## barium gallium zirconium oxide (BaGa2ZrO6) (P4/mmm)
PET-OMat-S (machine-learned potential) results
shear modulus (Hill average): 88.52 GPa
Young's modulus (Hill average): 225.2 GPa
elastic constant C11: 270.1 GPa
elastic constant C12: 139.0 GPa
elastic constant C13: 97.77 GPa
elastic constant C33: 274.7 GPa

## platinum palladium silicide (PtPdSi) (F-43m)
GGA-PBE results
lattice constant a: 5.732 Å
density: 11.63 g/cm³
mean distance to the nearest neighbour: 2.482 Å